Simulation summary

r2SCAN run on In1 Pd7, slab cut parallel to the (100) plane, approximately 8 Å thick, with Al on the outermost In sites finished: WF = 4.96 eV
EV93 run on L12 Pu3Ga(111) slab, 5.1 Å thick film (remark: not the ground state) finished: WF = 2.65 eV